Simulation summary

crystal; symmetry; case; method; result
(101)-oriented tetragonal BaTb2PdO5 surface; No. 127; 4.3 Å thin film; GGA-PBEsol; EA 3.32 eV
monoclinic NbW3S3Se5; No. 6; neutral sulfur vacancy defect (VS) (site 2 of 3), 24 atoms/cell; r²SCAN+rVV10; "mean radial displacement of the defect's first coordination shell (positive outward) -0.032 angstrom; greatest distance moved by any host atom 0.090 angstrom"
trigonal Hf5TiC3N3; No. 156; substitutional oxygen impurity at the nitrogen site (ON) (site 2 of 3), sublattice concentration 1/9; GGA-PBEsol; substitutional energy -1.30 eV
LaCdIn2Al4; P4/mmm; -; PET-OMAD-S (machine-learned potential); atomic volume 22.9 Å³/atom